Calculated properties

At the PBEsol level, Ba4Hg in I4/m (on the lattice of Ba4Zn) shows a lowest zone-centre optic mode frequency (negative when imaginary) of 47.44 cm⁻¹.
According to PET-OMAD-S (machine-learned potential), CaAu₄Sb₂ in R-3m, rhombohedral has a G_VRH of 5.84 GPa, a modulus of elasticity (Hill average) of 17.00 GPa, a C11 of 103.8 GPa, a C12 of 85.15 GPa, a C13 of 36.88 GPa and a C33 of 81.70 GPa.
According to RPA@r²SCAN, AuKO₂ in C2/m, monoclinic has a heat of formation of -0.83 eV per atom.
According to PET-OMat-S (machine-learned potential), Nd3BaN in Pm-3m has a longitudinal sound speed in the polycrystalline material of 3.022 km s⁻¹, a transverse wave speed cT in a polycrystalline solid of 1.497 km s⁻¹ and an elastic Debye temperature θD of 162.1 K.